Computed values

* willemite-II Si3N4 [#220], S incorporated on the N sublattice, 1-in-16 replacement: MACE-MPA-0 (machine-learned potential) ΔE_sub 3.23 eV
* cubic ordered Mo0.875W0.125 [#229], Ta incorporated on the W sublattice, 1-in-4 replacement: PET-MAD-S 1.6 (machine-learned potential) ΔE_sub -0.50 eV
* marcasite-type RuAs2, Co incorporated on the Ru sublattice, 1-in-8 replacement: DFT (PBEsol) ΔE_sub 0.42 eV
* PdZnAl4 [I222], Mg substituting for Zn, under -1.2% of biaxial strain in the (100) plane, 1 in 4: AM05 (remark: doubtful: it includes the strain energy of another functional's geometry) ΔE_sub 0.91 eV
* Ta2W2CN3 [Cmm2], Hf substituting for W, 1 in 8: DFT (r2SCAN) ΔE_sub -3.19 eV
* orthorhombic ordered Hf0.75Zr0.25O2 [#38], Sc incorporated on the Hf sublattice (site 1 of 2), 1-in-6 replacement: DFT (PBE) ΔE_sub 2.67 eV
* BiSbSeTe2 [R3m], Zn substituting for Sb, 1 in 7: rev-vdW-DF2 (remark: doubtful) ΔE_sub 0.36 eV
* orthorhombic ordered In0.75Ga0.25P [#38], Sn incorporated on the Ga sublattice, 1-in-4 replacement: DFT (PBE) (remark: doubtful: it includes the strain energy of another functional's geometry) ΔE_sub 1.10 eV
* monoclinic Nb3Ga3N8 [#6], Ge incorporated on the Ga sublattice (site 2 of 3), 1-in-6 replacement: DFT (PBE) ΔE_sub 0.95 eV
* B2 KBr, Cl incorporated on the Br sublattice, 1-in-16 replacement: DFT (PBEsol) ΔE_sub -0.21 eV
* Si2CGe [Cm], As substituting for Ge (site 3 of 4), 1 in 8: PET-OMAD-S (machine-learned potential) ΔE_sub 0.09 eV
* hexagonal ordered In0.5Ga0.5Se [#187], Pb incorporated on the Ga sublattice, 1-in-8 replacement: PBE+D3(BJ) ΔE_sub 1.41 eV
* Ga2PAs [R3m], C substituting for As (site 1 of 2), 1 in 8: MACE-MPA-0 (machine-learned potential) ΔE_sub 2.34 eV
* SnGe9 [R3m], Al substituting for Sn, 1 in 4: vdW-DF-cx (remark: doubtful: it includes the strain energy of another functional's geometry) ΔE_sub -0.23 eV
* ZnSiO3 [Imm2], P substituting for O (site 3 of 4), 1 in 30: SevenNet-0 (machine-learned potential) ΔE_sub 4.74 eV
* triclinic GaScGeSiO7 [#1], Sn incorporated on the Ge sublattice, 1-in-4 replacement: DFT (PBEsol) (remark: doubtful: this method may have relaxed the cell to another structure than the given one) ΔE_sub 0.76 eV